DFT results

formula, space group, system, theory, volume [Å³/atom]
InGa3As4, Pmm2, +1% biaxial strain in the (010) plane, PBEsol, 24.3